Calculated properties

compound; method; remark; log10 k_uni (s⁻¹) in the high-pressure limit at 200 °C; log10 k_uni (s⁻¹) in the high-pressure limit at 300 °C
the gas-phase reaction GaMe2(NiPr2) → GaHMe2 + iPrN=CMe2; transition-state theory on r2SCAN-D4//PBE0-D3(BJ); not checked against measurements; -0.2; 2.2